DFT-r2SCAN gives a (010) slab of tantala (Ta2O5) (space group Pmmn, orthorhombic) (outermost layer O, subsurface TaO) a filled surface-state level above Ev of 1.32 eV and a half the trace of the surface stress tensor (tensile positive) of 4.4 N/m.

DFT-r2SCAN predicts that the (10-1) CsYMo2O8 surface (space group P2/c, monoclinic) (outermost layer a half layer of O, subsurface O) has a filled surface-state level above Ev of 0.18 eV and a half the trace of the surface stress tensor (tensile positive) of 0.3 N/m.

r2SCAN+rVV10 predicts that the (011) AsPO4 surface (space group Pnma, orthorhombic) (outermost layer As, subsurface O) has a filled surface-state level above Ev of 0.49 eV and a half the trace of the surface stress tensor (tensile positive) of -0.7 N/m.

DFT-r2SCAN gives the (010) LiB6C surface (space group Amm2, orthorhombic) (outermost layer Li, subsurface 2 B) a filled surface-state level above Ev of 1.18 eV and a half the trace of the surface stress tensor (tensile positive) of -0.8 N/m.

DFT-r2SCAN gives the (100) Ba2YCu5S6 surface (space group C2/m, monoclinic) (outermost layer Ba, subsurface S) a filled surface-state level above Ev of 0.14 eV and a half the trace of the surface stress tensor (tensile positive) of -1.1 N/m.

DFT-r2SCAN predicts that the (110) rutile magnesium fluoride surface (outermost layer F, subsurface Mg2F2) has a filled surface-state level above Ev of 0.98 eV, an energy separation of unfilled surface states below the conduction-band bottom of 0.12 eV and a half the trace of the surface stress tensor (tensile positive) of 0.5 N/m.

DFT-r2SCAN predicts that the (14-50) Tm6ReO12 surface (space group R-3, rhombohedral) (outermost layer Tm2O2 (out of Tm6ReO8), subsurface 2 O, Tm4ReO6 (out of Tm6ReO8) and 2 O) (remark: 4f levels left out) has a filled surface-state level above Ev of 0.30 eV and a half the trace of the surface stress tensor (tensile positive) of 0.5 N/m.

r2SCAN+rVV10 predicts that the (10-11) surface of YAgTeS (space group R-3m) (ending in Te over Ag) has a filled surface-state level above Ev of 0.12 eV and a half the trace of the surface stress tensor (tensile positive) of 1.0 N/m.

DFT-r2SCAN gives the (11-20) surface of Sn6SiO8 (space group P63mc) (ending in 2 Sn over O) a filled surface-state level above Ev of 0.29 eV and a half the trace of the surface stress tensor (tensile positive) of -0.8 N/m.

r2SCAN+rVV10 gives the (011) C5H10N7NaO2 surface (space group P-1, triclinic) (outermost layer 2 H, subsurface HO) a filled surface-state level above Ev of 0.13 eV, an energy separation of unfilled surface states below the conduction-band bottom of 0.15 eV and a half the trace of the surface stress tensor (tensile positive) of 0.1 N/m.

DFT-r2SCAN predicts that the (123) Ba6Mg7F26 surface (space group Immm, orthorhombic) (outermost layer a half layer of F, subsurface F, 2 F, F, a half layer of F and MgF5) has a filled surface-state level above Ev of 0.56 eV, an energy separation of unfilled surface states below the conduction-band bottom of 0.85 eV and a half the trace of the surface stress tensor (tensile positive) of 0.3 N/m.

DFT-r2SCAN gives the (103) surface of Th2N2Te (space group I4/mmm) (ending in N over Th2Te) a filled surface-state level above Ev of 0.37 eV and a half the trace of the surface stress tensor (tensile positive) of 1.6 N/m.

DFT-r2SCAN predicts that the (001) surface of SbO(AsO4) (space group P212121) (ending in 2 O over Sb) has a filled surface-state level above Ev of 1.18 eV and a half the trace of the surface stress tensor (tensile positive) of -0.6 N/m.

DFT-r2SCAN gives the (01-2) Gd4Hf3O12 surface (space group P-1, triclinic) (outermost layer 2 O, subsurface O) a filled surface-state level above Ev of 0.46 eV, an energy separation of unfilled surface states below the conduction-band bottom of 0.17 eV and a half the trace of the surface stress tensor (tensile positive) of 1.8 N/m.

DFT-r2SCAN gives the (110) surface of Ba2TmNbO6 (space group Fm-3m) (ending in 2 O over Ba2TmNbO2) (remark: 4f levels left out) a filled surface-state level above Ev of 0.43 eV and a half the trace of the surface stress tensor (tensile positive) of -0.1 N/m.

DFT-r2SCAN predicts that the (001) X2-YSO surface (space group C2/c, monoclinic) (outermost layer Y, subsurface O and O) has a filled surface-state level above Ev of 0.17 eV, an energy separation of unfilled surface states below the conduction-band bottom of 0.66 eV and a half the trace of the surface stress tensor (tensile positive) of 0.0 N/m.